Calculated properties

* Ir4Sb4SeS3 (space group R3): vdW-DF-cx (remark: doubtful: it includes the strain energy of another functional's geometry) IrSbSe–IrSbS mixing energy (P213 endmembers as reference) 9.110 meV atom⁻¹